Simulation summary

Within rev-vdW-DF2, the bond-breaking step MoCl5* → MoCl4* + chlorine adatom on molybdenum (110) with a preadsorbed CO density of 5.3 nm⁻² (1.12 nm² cell) is found to have a Mo-Cl distance in the transition state (breaking bond) of 2.82 Å, a magnitude of the transition state's imaginary frequency (rigid slab) of 9 cm-1, a net Bader charge on the adsorbate in the transition state of -1.54 e and a zero-point correction to the forward barrier of 0.00 eV.